Computed values

r2SCAN+rVV10 predicts that Ta₄Ni₃ (space group P6/mmm, hexagonal) has a shear modulus μ of 133 GPa and a modulus of elasticity in tension of 336 GPa.

DFT-r2SCAN gives Liᵢ in HfZr₂C₃ (space group P-3m1, trigonal) a binding energy (BE) of one additional Li atom of -3.19 eV, an insertion voltage for a single Li atom of -3.19 V, an effective volume of one added lithium atom of 7.7 Å³ and a change in total magnetic moment of the cell on adding one Li atom of 0.00 μB.

r2SCANh predicts that Mg₁₅SnTa₈N₂₄ (space group P1, triclinic) has an atomic volume of 13 Å³/atom.

DFT-r2SCAN predicts that V₆IrGe (space group Pm-3, cubic) has a density ρ of 8.85 g cm⁻³, an E_hull (compound itself excluded from the hull) of 22 meV per atom, a cohesive energy of 5.33 eV per atom and a DOS at EF of 0.99 per eV per atom.

DFT-r2SCAN predicts that LaNbN₂ (space group P6₃/mmc, hexagonal) has a density ρ of 8.01 g cm⁻³, an E_hull (compound itself excluded from the hull) of 114 meV per atom, a cohesive energy of 6.33 eV per atom and a DOS at EF of 0.11 per eV per atom.

r2SCAN+U predicts that NaV₄O₉ (space group Pc, monoclinic) has an E_form of -2.4 eV per atom.

DFT-r2SCAN predicts that Naᵢ in Sc₂(CN₂)₃ (space group R-3c, rhombohedral) (remark: may include the filling of a band) has a binding energy (BE) of one additional Na atom of 0.32 eV and an insertion voltage for a single Na atom of 0.32 V.

DFT-r2SCAN gives a (001) slab of Cu₁₄ZnIn (space group P4/mmm, tetragonal) a non-dissociative NH₃ adsorption energy with the r2SCAN functional of -0.53 eV.